| Formula | System | Functional | Remark | Band position (harmonic approximation) [cm^-1] |
|---|---|---|---|---|
| OH-terminated α-cristobalite SiO2(101) with 4.9 single Si-OH groups per nm² | band of the Si-O stretch of OH bonded to Si (mixed with the motion of the slab's own bonds; the higher in wavenumber of 2 such; one mode per cell) at the reacting site before the step Al-O-H* + HfCl4 → Al-O-HfCl3* + HCl (earlier: AlMe3 monomer binds at O-H and loses Me as CH4, then H2O replaces the grafted group's Me with OH, releasing CH4 (twice)), supercell cross-section 1.6 nm² | rev-vdW-DF2 | such values missed their lab check in r2SCAN+rVV10 | 957 |